Formula; Symmetry; Method; Mean I–neighbor distance (7 nearest neighbors) [angstrom]; Mean Cl–neighbor distance (7 nearest neighbors) [angstrom]
Tl4I3Cl; Cm; r2SCAN+rVV10; 3.553; 3.438